Computed values

DFT-PBE run on Ba2BiTaO6 [R-3], -1% uniaxial strain along [1-100] (remark: doubtful: the cells may differ in a second way, such as a distortion that only some of them made, so their differences needn't come from the stated change) finished: c lattice constant = 14.93 Å, crystal density = 7.836 g/cc, average nearest-neighbor distance = 2.185 Å, distance from bismuth to the closest atom in its first coordination shell = 2.366 Å, first-shell Bi bond distance (max.) = 2.373 Å, average lateral strain = 0.472 %
DFT-PBEsol run on Cu2InAlSe4 [No. 82], -1.5% uniaxial deformation along [100] finished: c lattice constant = 11.39 Å, crystal density = 5.368 g/cc, average nearest-neighbor distance = 2.421 Å, distance from selenium to the closest atom in its first coordination shell = 2.389 Å, first-shell Se bond distance (max.) = 2.603 Å, average lateral strain = 0.592 %